compound & case & functional & remark & ground-state partial charge on O from Bader analysis [e] & net Bader charge of the core-ionized oxygen atom, core-hole charge included [e] & number of electrons gained by the adsorbate on core-hole formation from Bader analysis, which overestimates the charge transfer \\
\hline
α-cristobalite SiO$_2$(101) with 4.9 Q³ silanols/nm² & O atom (in C2H8HfInO3; bonded to Hf and In; accepting an H bond from O) of the adsorbed product of the step Hf-O-H* + InMe3 → Hf-O-InMe2* + CH4 (earlier: HfCl4 binds at O-H and loses Cl as HCl, then H2O replaces the grafted group's Cl with OH, releasing HCl (three times)), adsorbed at a surface density of 0.61 × 10¹⁴ per cm² & r2SCAN on r2SCAN+rVV10 geometries & the product may have lower forms & -1.28 & -0.76 & 0.19 \\